cubic WV₄Ti (F4̄3m, cubic) by r2SCAN => stiffness coefficient c11 265 GPa, stiffness coefficient c12 171 GPa, stiffness coefficient c44 27.7 GPa
monoclinic Sn₃GaIr (C2/m, monoclinic) by r2SCAN => stiffness coefficient c44 32.7 GPa, stiffness coefficient c55 47.7 GPa, stiffness coefficient c66 29.0 GPa, stiffness coefficient c15 4.1 GPa, stiffness coefficient c25 0.1 GPa, stiffness coefficient c35 -4.2 GPa
monoclinic SnGeS₄ (C2/m, monoclinic) by r2SCAN+rVV10 => stiffness coefficient c46 -18.6 GPa
Y10Mn13C18 (I-43m) by r2SCAN => stiffness coefficient c11 301 GPa, stiffness coefficient c12 62.1 GPa, stiffness coefficient c44 86.1 GPa
tetragonal SnZn₂Ca₅ (I4/mcm, tetragonal) by r2SCAN => stiffness coefficient c11 51.8 GPa, stiffness coefficient c12 22.8 GPa, stiffness coefficient c13 26.6 GPa, stiffness coefficient c33 40.0 GPa, stiffness coefficient c44 26.2 GPa, stiffness coefficient c66 19.3 GPa
monoclinic Bi₄As₃Te (Pm, monoclinic) by r2SCAN+rVV10 => stiffness coefficient c11 74.4 GPa, stiffness coefficient c12 24.1 GPa, stiffness coefficient c13 42.6 GPa, stiffness coefficient c22 87.2 GPa, stiffness coefficient c23 34.8 GPa, stiffness coefficient c33 43.2 GPa
monoclinic Zn₁₂CoMg (C2/m, monoclinic) by r2SCAN => stiffness coefficient c11 147 GPa, stiffness coefficient c12 75.2 GPa, stiffness coefficient c13 65.4 GPa, stiffness coefficient c22 152 GPa, stiffness coefficient c23 80.2 GPa, stiffness coefficient c33 124 GPa
monoclinic GdLa₁₅O₂₄ (C2, monoclinic) by r2SCAN => stiffness coefficient c44 51.8 GPa, stiffness coefficient c55 34.7 GPa, stiffness coefficient c66 48.6 GPa, stiffness coefficient c15 0.1 GPa, stiffness coefficient c25 0.0 GPa, stiffness coefficient c35 0.0 GPa
Ca3Pd7Zn2 (R-3m) by r2SCAN => stiffness coefficient c11 165 GPa, stiffness coefficient c12 78.4 GPa, stiffness coefficient c13 71.0 GPa, stiffness coefficient c33 188 GPa, stiffness coefficient c44 34.1 GPa, stiffness coefficient c14 10.1 GPa
Ba2Au2AsP (P-6m2) by r2SCAN+rVV10 => stiffness coefficient c11 132 GPa, stiffness coefficient c12 45.8 GPa, stiffness coefficient c13 36.2 GPa, stiffness coefficient c33 87.0 GPa, stiffness coefficient c44 33.5 GPa
triclinic VSn₂BaF₈ (P1̄, triclinic) by r2SCAN+U => stiffness coefficient c11 37.4 GPa, stiffness coefficient c12 22.1 GPa, stiffness coefficient c13 18.6 GPa, stiffness coefficient c22 73.8 GPa, stiffness coefficient c23 26.9 GPa, stiffness coefficient c33 85.0 GPa
monoclinic CuLa₆Te₅ (C2/m, monoclinic) by r2SCAN+rVV10 => stiffness coefficient c11 93.5 GPa, stiffness coefficient c12 31.5 GPa, stiffness coefficient c13 47.9 GPa, stiffness coefficient c22 92.7 GPa, stiffness coefficient c23 45.5 GPa, stiffness coefficient c33 76.7 GPa
TlTa3O6(SeO3)2 (P-3m1) by r2SCAN => stiffness coefficient c11 212 GPa, stiffness coefficient c12 78.4 GPa, stiffness coefficient c13 27.9 GPa, stiffness coefficient c33 48.2 GPa, stiffness coefficient c44 7.4 GPa, stiffness coefficient c14 3.4 GPa
CrV3(PO4)6 (R3) by r2SCAN+U => stiffness coefficient c15 1.7 GPa
cubic TlAuLi₂ (F4̄3m, cubic) by r2SCAN => stiffness coefficient c11 58.6 GPa, stiffness coefficient c12 52.3 GPa, stiffness coefficient c44 32.3 GPa
monoclinic Ru₂O₅ (C2/c, monoclinic) by r2SCAN => stiffness coefficient c11 380 GPa, stiffness coefficient c12 100 GPa, stiffness coefficient c13 80.0 GPa, stiffness coefficient c22 266 GPa, stiffness coefficient c23 136 GPa, stiffness coefficient c33 264 GPa
monoclinic MoTa₅ (C2/m, monoclinic) by r2SCAN => stiffness coefficient c11 307 GPa, stiffness coefficient c12 174 GPa, stiffness coefficient c13 159 GPa, stiffness coefficient c22 311 GPa, stiffness coefficient c23 159 GPa, stiffness coefficient c33 304 GPa
orthorhombic Sn₄PdLa₂ (Amm2, orthorhombic) by r2SCAN => stiffness coefficient c11 121 GPa, stiffness coefficient c12 34.5 GPa, stiffness coefficient c13 51.2 GPa, stiffness coefficient c22 107 GPa, stiffness coefficient c23 51.8 GPa, stiffness coefficient c33 83.6 GPa
monoclinic Ba₂MnAs₂O₈ (P2₁/c, monoclinic) by r2SCAN+U => stiffness coefficient c11 87.0 GPa, stiffness coefficient c12 44.5 GPa, stiffness coefficient c13 34.6 GPa, stiffness coefficient c22 89.2 GPa, stiffness coefficient c23 58.9 GPa, stiffness coefficient c33 102 GPa
tetragonal CuMg₄La₅ (P4/mmm, tetragonal) by r2SCAN => stiffness coefficient c11 51.6 GPa, stiffness coefficient c12 32.4 GPa, stiffness coefficient c13 30.9 GPa, stiffness coefficient c33 46.1 GPa, stiffness coefficient c44 27.9 GPa, stiffness coefficient c66 31.4 GPa
SrLa5Sb6 (C2/m) by r2SCAN+rVV10 => stiffness coefficient c46 18.4 GPa
monoclinic Ca₂SiF₈ (C2/m, monoclinic) by r2SCAN => stiffness coefficient c46 13.3 GPa
triclinic Co₃Fe (P1̄, triclinic) by r2SCAN => stiffness coefficient c45 16.8 GPa, stiffness coefficient c46 -10.1 GPa, stiffness coefficient c56 -9.1 GPa
monoclinic Co₇Te₄O₁₂Br₆ (C2/c, monoclinic) by r2SCAN+U => stiffness coefficient c11 56.7 GPa, stiffness coefficient c12 22.2 GPa, stiffness coefficient c13 21.0 GPa, stiffness coefficient c22 74.1 GPa, stiffness coefficient c23 24.6 GPa, stiffness coefficient c33 51.1 GPa